First-principles data

| Compound | Space group | Case | Functional | Remark | Electron work function [eV] |
|---|---|---|---|---|---|
| (11-22) S1 Sn3 Zr5 surface | P6_3/mcm, hexagonal | Sn termination above 2 Zr | r2SCAN | - | 3.9 |
| (001) ordered Ta0.5Nb2.5C2 surface | C2/m, monoclinic | Nb termination above Nb and C | r2SCAN | - | 3.6 |
| CoNi3Si4 | Pm | (011) surface, ending in 2 Si over 2 Ni | r2SCAN | - | 4.6 |
| (0001) C1 N1 Zr6 surface | P-31c, trigonal | a half-occupied layer of N termination above 3 Zr | r2SCAN | - | 4.2 |
| (001) F2 Mg1 Mn1 O8 P2 V1 surface | P-1, triclinic | a half-occupied layer of MgMn termination above O | r2SCAN | - | 6.4 |
| (100) Ir1 La1 Si1 surface | P2_13, cubic | Si termination above La | r2SCAN | - | 3.4 |
| (010) Co2 Ge4 In1 Y4 surface | C2/m, monoclinic | Co2 Ge4 In1 Y4 termination above Co2 Ge4 In1 Y4 | r2SCAN | - | 4.0 |
| Zr2Sb | I4/mmm | (001) surface, ending in Zr over Sb | r2SCAN | - | 3.3 |
| Cu2ZnSnTe2Se2 | C2 | (110) surface, ending in half a plane of Te over Cu | r2SCAN+rVV10 | - | 5.1 |
| (001) Cu2 Ga1 S1 Se2 surface | Cc, monoclinic | Cu termination above CuGa | r2SCAN | - | 5.1 |
| (010) Ag2 F7 K3 surface | Ccce, orthorhombic | F termination above K | r2SCAN | - | 4.9 |
| (10-11) Fe3 Ge2 V2 surface | R3m, rhombohedral | a half-occupied layer of Ge termination above Fe, V, Fe, Ge and Fe | r2SCAN | - | 4.3 |
| Zr5Te8 | C2/m | (20-1) surface, ending in half a plane of Zr over 4 Te | r2SCAN+rVV10 | - | 3.8 |
| (010) N4 Sc3 Zr1 surface | Cmmm, orthorhombic | ScZrN2 termination above Sc2N2 | r2SCAN | - | 2.1 |
| (100) Ag1 Pd1 Sc2 surface | P4/mmm, tetragonal | PdAg termination above 2 Sc | r2SCAN | - | 4.2 |
| Heusler Rh2MnGe | Fm-3m | (100) surface, ending in 2 Rh over MnGe | r2SCAN | - | 4.5 |
| (0001) As8 Te9 surface | R-3m, rhombohedral | Te termination above As, Te, As, Te and As | r2SCAN+rVV10 | - | 4.5 |
| CaHgPb | P63/mmc | (0001) surface, ending in Ca over HgPb | r2SCAN | - | 2.3 |
| Ag3AuF12 | P-1 | (010) surface, ending in Ag2F2 over 2 F | r2SCAN | The work function lies outside the usual range, so it may be wrong | 6.3 |
| (001) Sc3 Se1 surface | Cmcm, orthorhombic | a half-occupied layer of ScSe termination above Sc | r2SCAN | - | 3.4 |
| (10-11) Ge3 La1 Ti1 surface | P6_3/mmc, hexagonal | a half-occupied layer of Ge termination above Ge | r2SCAN | - | 4.2 |
| (111) O1 Sc6 Sn2 surface | Fm-3m, cubic | O termination above Sc3Sn | r2SCAN | - | 3.6 |
| (111) L21 Co2TaAl surface | - | Co termination above Ta | r2SCAN | - | 4.3 |
| (100) As1 Mg1 Pd5 surface | P4/mmm, tetragonal | Pd3As termination above MgPd2 | r2SCAN | - | 4.8 |